Calculated properties

crystal	space group	case	method	result
tavorite V(PO$_4$)F(110) surface	-	outermost layer a half layer of V, subsurface O	r2SCAN+U	outer atoms move out from slab middle (V) -1.65 Å
InMoO$_4$(001) surface	P2$_1$/c	outermost layer O, subsurface O and Mo	r2SCAN+U	outer atoms move out from slab middle (O) 0.06 Å
BaNb$_2$O$_6$(100) surface	Pbam	outermost layer O, subsurface O and O	r2SCAN meta-GGA	outer atoms move out from slab middle (O) -0.08 Å
ScAu$_3$(100) surface	Pmmn	outermost layer ScAu$_3$, subsurface ScAu$_3$	r2SCAN meta-GGA	outer atoms move out from slab middle (Sc) -0.13 Å; outer atoms move out from slab middle (Au) 0.03 Å
Ti$_4$O$_3$N(110) surface	Pm-3m	outermost layer a half layer of Ti$_2$O$_2$, subsurface Ti$_2$ON	r2SCAN meta-GGA	outer atoms move out from slab middle (Ti) -0.34 Å; outer atoms move out from slab middle (O) -0.09 Å
ZnB3O4(OH)3(100)	P2_1/c	O-terminated, with BH beneath	r2SCAN meta-GGA	outer atoms move out from slab middle (O) -0.16 Å
Cu3Mo2O9	Pnma	(001) surface, ending in O over O and Mo	r2SCAN meta-GGA	outer atoms move out from slab middle (O) -0.06 Å
Sc$_2$IrO$_6$(100) surface	P4$_2$/mnm	outermost layer O, subsurface 2 O	r2SCAN meta-GGA	outer atoms move out from slab middle (O) 0.06 Å
PdAuBi2	P-3m1	(0001) surface, ending in half a plane of Au over Bi	r2SCAN meta-GGA	outer atoms move out from slab middle (Au) -0.22 Å
alpha-PbO2-type MgF$_2$(001) surface	-	outermost layer F, subsurface Mg	r2SCAN meta-GGA	outer atoms move out from slab middle (F) -0.06 Å
SrAuAl$_2$(100) surface	Cmcm	outermost layer SrAuAl$_2$, subsurface SrAuAl$_2$	r2SCAN meta-GGA	outer atoms move out from slab middle (Sr) -0.05 Å; outer atoms move out from slab middle (Au) -0.07 Å; outer atoms move out from slab middle (Al) 0.12 Å
AgCr2S4	Fd-3m	(111) surface, ending in half a plane of Cr over Ag	r2SCAN meta-GGA	outer atoms move out from slab middle (Cr) -0.42 Å
MgZnSe$_2$(101) surface	I-42d	outermost layer a half layer of Se, subsurface Zn	r2SCAN+rVV10	outer atoms move out from slab middle (Se) 0.10 Å
spinel ZnCr$_2$O$_4$(110) surface	-	outermost layer a half layer of O, subsurface a half layer of Cr, a half layer of O and ZnCrO$_2$	r2SCAN+U	outer atoms move out from slab middle (O) -0.01 Å
CuMoO$_4$-III(111) surface	-	outermost layer 2 O, subsurface O	r2SCAN meta-GGA	outer atoms move out from slab middle (O) -0.11 Å
B2 YMg	Pm-3m	(110) surface, ending in YMg over YMg	r2SCAN meta-GGA	outer atoms move out from slab middle (Y) -0.15 Å; outer atoms move out from slab middle (Mg) 0.03 Å